* La$_2$O$_5$Te (space group P-1): GGA-PBE atomic volume 17.6 Å^3/atom
* Zn$_{11}$OsCe (space group C2/m): GGA-PBE maximum magnetic moment on an individual atom 0.71 μ_B, magnetization 0.00 T, magnitude of the spin polarisation of the Fermi-level density of states 0.0 %, FM stabilisation energy against the most favourable competing order -4 meV per magnetic atom